Calculated properties

crystal, case, functional, remark, lower limit of log10 of the uptake rate on Cu(111) over that on fluorinated Si3N4 (150 °C), lower limit of log10 of the uptake rate on Cu(111) over that on fluorinated Si3N4 (250 °C), lower limit of log10 of the uptake rate on Cu(111) over that on fluorinated Si3N4 (350 °C), upper limit of log10 of the uptake rate on Cu(111) over that on fluorinated Si3N4 (150 °C), upper limit of log10 of the uptake rate on Cu(111) over that on fluorinated Si3N4 (250 °C), upper limit of log10 of the uptake rate on Cu(111) over that on fluorinated Si3N4 (350 °C)
bare Cu(111) versus amorphous Si3N4 with 4.3 F and 4.3 NH per nm², "initial uptake of (cyclopentadienyl)tris(dimethylamido)hafnium with no inhibitor, precursor at 10 Pa", transition-state theory on optB88-vdW//r²SCAN+rVV10 (no better than guessing on published processes), "r2SCAN+rVV10 missed its lab check on sticking probabilities; first steps on ideal surfaces, not a film's selectivity; one patch of a glass that a learned potential made; the limits are for a further step that takes 1 s or no time; the slab has a lower form; this approach missed its lab check on selectivity; uptake on Cu(111) may be too high; uptake on fluorinated Si3N4 may be too low", 0.1, 0.8, 1.3, 4.3, 4.7, 4.5